Computed values

Q: What does AM05 give for rhombohedral ordered Mg$_{0.5}$Zn$_{0.5}$S (R3m, rhombohedral) (-4.5% (0001) biaxial strain, out-of-plane dimension fixed)?
A: The strain energy is 45.05 meV per atom and the mean in-plane normal stress in the tension-positive convention is -8.174 GPa.